Task: estimate the LDA result for Ac8As8O25 [P1, triclinic].
Answer: enthalpy of formation -2.73 eV/atom

Q: What does GGA-PBE give for Bi3Ba7O2 [I4/mmm, tetragonal]?
A: The density is 6.20 g cm⁻³, the energy relative to competing phases is 22 meV atom⁻¹, the cohesive energy is 3.72 eV/atom and the total DOS at the Fermi energy is 0.43 per eV per atom.

Task: estimate the G0W0 with the Wannier-Mott model (from r2SCAN) result for GaTl3S3 [P-1, triclinic] (remark: estimated for the indirect exciton, with the direct one at 2.26 eV, and with the binding by the Wannier-Mott model).
Answer: calculated optical gap E_opt from G_0W_0 plus the Bethe-Salpeter equation 2.01 eV

Q: What does r2SCAN+rVV10 give for IrF3 [R-3c]?
A: The net spin moment is 0.00 μB/atom.

Task: estimate the HSE06 result for AgLuTe2 [P3m1, trigonal].
Answer: calculated minimum direct band gap 2.48 eV

Task: estimate the GGA-PBE result for L1_2-Pd3Y (Y richness = 0.36).
Answer: facet-to-facet variation in work function 317 meV and averaged surface stress 0.865 N/m

Q: What does RPBE give for the (100) surface of EuRh3B [Pm-3m]?
A: The RPBE ΔE_ads(*N) is -0.07 eV, the RPBE ΔE_ads(*O) is -0.62 eV and the difference in energy of adsorption (N minus O) at the GGA-RPBE level is 0.55 eV.

Task: estimate the r2SCAN+rVV10 result for SnPtAc [I41md, tetragonal].
Answer: enthalpy of formation -1.07 eV/atom

Q: What does PySCF (B3LYP, small basis) give for HF assisted by trifluoroacetic acid at T = 265 °C and P = 15000 Pa (remark: the pressure is the additive's, beside 1,000 Pa of HF)?
A: The nitride etch rate via the additive pathway normalized to the total nitride etch rate is 0.84, the ETS (additive-assisted, on oxide) is 0.11 eV, the log₁₀ of the nitride etch rate (ER) in nanometers per minute is -1.25 and the decimal logarithm of the selectivity in favour of nitride is 2.49.

Q: What does GGA-PBE give for the (101) surface plane of ZnTh2 [I4/mcm, tetragonal]?
A: The electron work function is 3.28 eV.

Task: estimate the VASP (mBJ) result for a 1.6 µm (GeSi)(Si) film with a doping density of 2 × 10^15 cm^-3 (remark: an upper limit).
Answer: log10 tunneling leakage at breakdown -20 A/cm²

Task: estimate the r2SCAN+rVV10 result for LaPoF [P63/mmc].
Answer: V/N 25.1 Å³/atom

Task: estimate the r²SCAN result for MgCa2H6 [I4/mmm, tetragonal].
Answer: enthalpy of formation -0.48 eV/atom

Q: What does VASP (PBEsol) give for ZnTe with 3% MgTe, doped with 10^18.3 cm⁻³ Na, grown at 800 °C with anion share 0.55 and 10^0 bar of hydrogen, annealed at 450 °C?
A: The log₁₀ of the hole density in cm⁻³ is 18.39, the log₁₀ of the charge carried by compensating defects in e per cm³ is 17.07, the base-10 logarithm of the equilibrium solubility in cm⁻³ is 18.67 and the solute supersaturation Δμ is -0.0900 eV.

Task: estimate the DFT code (PBE) result for TiC electrode on a HfO2/SiO2 gate dielectric (2.9 nm/0.4 nm) with oxygen, contact and second planes containing respectively 3 nitrogen, 4 gallium and 2 boron.
Answer: threshold voltage (Vt) 0.498 V, log10 of the gate leakage current density -8.36 A/cm², areal carrier density in the channel 3.03 10¹²/cm², effective workfunction 4.70 eV and work of separation W_sep 4.28 J/m^2

Task: estimate the r2SCAN+rVV10 result for BeCsBN2 [P1, triclinic].
Answer: V/N 14.2 Å³/atom

Task: estimate the r²SCAN result for Sn2Zr5Si [Cmcm, orthorhombic].
Answer: density 6.93 g cm⁻³, energy relative to competing phases 19 meV atom⁻¹, cohesive energy 5.66 eV/atom and total DOS at the Fermi energy 0.50 per eV per atom

Task: estimate the r²SCAN result for the (010) surface of BaNiN [Pbcm] (another cut).
Answer: E_surf 0.84 J/m^2

Task: estimate the r²SCAN result for Be(NH2)2 [I-42d].
Answer: enthalpy of formation -0.60 eV/atom

Task: estimate the r²SCAN result for LiSi5BO12 [Cc, monoclinic].
Answer: density 1.58 g cm⁻³, energy relative to competing phases 72 meV atom⁻¹ and cohesive energy 6.29 eV/atom

Task: estimate the RPBE result for the (110) surface plane of B2 AuMg.
Answer: RPBE ΔE_ads(*N) 1.12 eV

Q: What does HSE (33% exact exchange) defect energies in mass action give for ZnTe with 15% ZnSe, doped with 10^16.12 cm⁻³ Li, grown at 720 °C with anion share 0.9?
A: The log₁₀ of the hole density in cm⁻³ is 16.71 and the log₁₀ of the charge carried by compensating defects in e per cm³ is 12.15.

Task: estimate the VASP (PBEsol with hybrid band edges) result for GaP doped to 10^19.5 cm⁻³ with magnesium and grown at 1000 °C with the anion chemical potential a fraction 0.55 of the way from the anion-poor to the anion-rich limit.
Answer: log₁₀ of the hole density in cm⁻³ 18.72, acceptor level EA 0.0392 eV and solute supersaturation Δμ 0.313 eV

Q: What does B3LYP-D3(BJ) saddle energies with OrbMol vibrations in transition-state theory give for B(CCC(F)(F)F)Cl2 at a process temperature of 100 °C?
A: The common logarithm of the selectivity for the oxide surface is -4.99.